First-principles data

At the PET-OMat-S (machine-learned potential) level, tetragonal intermetallic Ta3Mn [#123] shows a formation energy from the elements of -0.11 eV atom⁻¹. According to HISS, InAl4N2As3 [R3m] (on the lattice of InGa4N2As3) has a calculated band-gap energy of 0.00 eV. According to AM05, tetragonal lithium silver gallium sulfide (LiAgGa2S4) [#121] has a calculated band-gap energy of 1.51 eV. According to rev-vdW-DF2, hexagonal CdSnSSe [#187] has an elastic modulus C44 of 8.13 GPa, a ν (Hill average) of 0.386, a longitudinal sound speed in the polycrystalline material of 3.684 km/s, a polycrystalline shear wave velocity of 1.590 km/s and a Debye temperature from elastic constants of 183.2 K. At the hybrid DFT (HSE06) level, monoclinic ordered Ba0.2Sr0.6Ca0.2O [#8] (remark: doubtful: the cell and its end members may not have kept one structure) shows an alloy formation enthalpy from the I4/m parent compounds Sr4CaO5 and Ba4CaO5 of 18.10 meV per atom. According to DFT (r2SCAN), hexagonal intermetallic Ru3Ni [#187] has an electrical resistivity at 300 K of 11.1 uOhm cm. At the SCAN level, trigonal VPtS3Te [#156] shows a D(E) averaged from about 0.2 eV below to about 0.2 eV above EF of 0.267 states/eV per atom, a spin polarization around the Fermi energy of 72.25 % and a maximum site-projected spin moment of 1.553 μ_B. According to DFT (PBEsol), tetragonal ordered Mg0.5Cd0.5Se0.5S0.5 [#109] has a harmonic average of the effective mass of holes over crystal directions of 0.400 m₀, a modulus of rigidity (Hill average) of 39.85 GPa, an isotropic Young's modulus in the Voigt–Reuss–Hill (VRH) scheme of 101.4 GPa, a highest phonon frequency at q = 0 for the cell used in the calculation of 265.9 cm^-1, an alloy formation enthalpy from the I41/amd parent compounds MgCdS2 and MgCdSe2 of 9.888 meV per atom and a ν (Hill average) of 0.272. According to HISS+SOC, monoclinic potassium thallium indium fluoride (KTl2InF4) [#6] has a calculated band-gap energy of 2.79 eV. According to DFT (PBEsol), trigonal ordered Ga0.75Al0.25P0.5Sb0.5 [#156] (ε = +2% along [11-20], all other strain components zero) has a lowest ω_opt(Γ) (< 0 if imaginary) of 39.53 cm^-1. At the HISS level, tetragonal intermetallic Pd2InCu3 [#123] shows a D(E) averaged from about 0.2 eV below to about 0.2 eV above EF of 0.190 states/eV per atom. According to DFT (r2SCAN), orthorhombic ordered Mg0.2Zn0.8Se0.8Te0.2 [#44] has a mean atomic volume of 24.6 Å^3/atom.